Formula & Space group & Case & Method & Remark & Result \\
\hline
self-supporting (010)-cut sheet of orthorhombic HfO$_2$ (polar space group Pmn2_1, No. 31) made up of 5 layers of cations & - & pristine surface, indexed using lattice parameters 3.4, 5.1 and 3.8 Å & one-shot HSE06 on r2SCAN+rVV10 orbitals and geometries & this method missed its lab check; the k-mesh can miss a band edge & ionization energy from the bulk VBM at the surface with the higher vacuum level 9.19 eV; bulk-referenced ionization potential on the side with the lower vacuum level 8.53 eV \\
F-covered NiAl(110) at a coverage of 26.0 F atoms/nm², starting from the clean surface & - & removal of one surface atom as Ni(g), 0.92 nm² slab cell & rev-vdW-DF2//r2SCAN+rVV10 & not checked against measurements; a rebuilt layer, which a real surface needn't reach; an upper bound & ΔE$_{rem}$ (minimum over sites found, any ligands supplied by the surface) 5.04 eV \\
N$_2$ adsorbate on non-crystalline SiO$_2$ with an areal density of 4.1 OH groups per nm² & - & molecularly adsorbed at 0.69 per nm² & r2SCAN+rVV10 & one small patch, and a learned potential made the glass; the surface is metastable, as it has a lower form & min. d(H···N), H-bond with surface O-H as the donor 2.13 Å; maximum change in N–N bond length upon adsorption 0.000 Å \\
an O vacancy in amorphous InGaZnO4 (cooled at 3 K/ps) & - & - & r2SCAN & a learned potential made the glass; not checked against measurements & standard deviation over sites of the lowest single-hop vacancy migration barrier, charge +2 0.38 eV \\
the gas-phase reaction Al(CH3)2I → Al(CH2)I + CH4 & - & - & optB88-vdW//PBE0-D3(BJ) & the same calculation in ωB97M-V missed its lab check on main-group barriers & ΔH‡ at 298 K for one step 304.1 kJ/mol \\
substitutional N on the O site in amorphous In-Ga-O (In:Ga = 1:1) & - & O site, originally CN = 3 with r(O–Ga) = 1.84, 1.84 Å and r(O–In) = 2.18 Å, E$_C$ − E$_F$ = 0, w.r.t. ½N$_2$ and ½O$_2$ & HISS & a learned potential made the glass; not checked against measurements, and a related check on crystals missed; one site in one model & E$_{form}$, charge state -1 3.97 eV \\
gaseous Mo(EtCp)2 & - & name: bis(ethylcyclopentadienyl)molybdenum & binary-encounter-Bethe (BEB) theory on Hartree-Fock orbitals with an ωB97M-V threshold & not checked against measurements; Hartree-Fock's electronic state may differ from DFT's & total electron ionization cross section at 8 eV 0.445 Å²; total electron ionization cross section at 10 eV 1.81 Å²; total electron ionization cross section at 12 eV 3.88 Å²; total electron ionization cross section at 15 eV 7.37 Å²; total electron ionization cross section at 20 eV 15.1 Å²; total electron ionization cross section at 30 eV 26.5 Å² \\
orthorhombic Ca$_2$Pd$_2$Ag & Immm, No. 71 & r2SCAN-optimized geometry with lattice parameters a < b < c & LAK & - & specific Sharvin conductance, (111) plane 0.455 ×10¹⁵ S/m² \\
amorphous multicomponent oxide with In, Ga and Zn cations in a mole ratio of 5:1:6 & - & In atom (with a share of the trapped electrons; neighbours O at 2.12, 2.14 and 2.25 Å; nearest metal In at 2.98 Å; 2.99 Å from the defect) at an O vacancy holding one H (charge -1; as H on metal; the missing O was bonded to 1 In, 1 Ga and 1 Zn; nearest metals Ga at 1.8 Å, Zn at 2.1 Å, In at 2.7 Å, In at 3.0 Å and Zn at 3.0 Å) & r2SCAN ΔSCF & not checked against measurements; a learned potential made the glass; it may ionize in a larger cell; metals trap two of the electrons, and in HSE06 such forms are almost never as stable as charge +1; includes a lasting rearrangement of the glass; without the cell's charged background, about 0.2 eV higher per unit of positive charge & In 3d binding energy relative to the average for indium in the defect-free film -0.33 eV \\
AlF$_3$ bulk phase & R-3c & etch reaction AlF3(s) + 2 CH3SH(g) → AlF(SCH3)2(g) + 2 HF(g) & rev-vdW-DF2//r2SCAN+rVV10 & only r2SCAN+rVV10 has a lab check's verdict & overall reaction energy per atom removed 4.29 eV \\
the gas-phase dissociative electron attachment e⁻ + Si(tBu)Cl2 → SiCl2 + tBu⁻ & - & - & ωB97M-V//ωB97X-D3(BJ) & not checked against measurements & reaction threshold energy from thermochemistry at 0 K 1.69 eV \\
tetragonal Re$_2$Al & I4/mmm, No. 139 & point defect C$_{i}$ & PBEsol & not checked against measurements & formation energy above that of the most favorable C site, at the Re-rich extreme where the formation energy of a native defect falls to zero 0.00 eV; formation energy above that of the most favorable C site, at the Al-rich extreme where the formation energy of a native defect falls to zero 0.00 eV; relative formation energy of C (most stable site = 0) at chemical potentials midway between the two limits 0.00 eV \\